DFT results

At the RPA@r²SCAN level, cubic Sn₂Cu (Fm-3m, cubic) shows a formation energy of 0.04 eV per atom.
At the AM05 level, Sn3Ge3STe5 (Cm) (remark: doubtful: it includes the strain energy of another functional's geometry) shows a formation energy of -0.16 eV per atom.
According to PET-OMAD-S+D3(BJ) (machine-learned potential), Ga2TeS (P3m1) (P3m1 order with 17% unlike pairs) has a formation energy of -0.43 eV per atom.
At the PBEsol level, TiMnSe8 (P422) shows a formation energy of -0.40 eV per atom.